First-principles data

O4TiZr [Pmc21, No. 26] | MACE-MPA-0 (machine-learned potential) (remark: doubtful: it relaxed to a cell whose proportions differ from the given one's by over 8%) | average volume per atom: 12 Å³/atom
Ag2Co3Fe3Ga2 [P4mm, No. 99] | RPBE | magnetization M: 1.3 μB/atom